DFT results

one-shot HSE06 on r²SCAN+rVV10 orbitals and geometries predicts that a freestanding (100)-oriented antipolar Pbca Hf0.5Zr0.5O2 thin film with a thickness of 6 cation layers (cations ordered in alternating Hf and Zr planes, 1 HF added to each face of the 27 Å² surface cell, Miller indices for a 10.0 × 5.2 × 5.1 Å cell) (remark: not checked against measurements; sensitive to the arrangement of H; the k-mesh can miss a band edge) has an electron affinity measured from the bulk EC to the mean of the two surface vacuum levels of 3.29 eV.